Calculations on Mo3Tc2Si3 (Ibam) with r2SCAN yield a formation energy from the elements of -0.39 eV per atom.
Calculations on BaLaNbVO6 (I-4) with r2SCAN yield a formation energy from the elements of -3.18 eV per atom.